[HSE06@PBE] zinc-blende CdTe in F-43m: calculated lowest direct bandgap = 1.440 eV [expt.: band gap = 1.47 eV (300 K)]
[HSE06@PBE] Hf3S4Se2 in P3m1: calculated lowest direct bandgap = 2.327 eV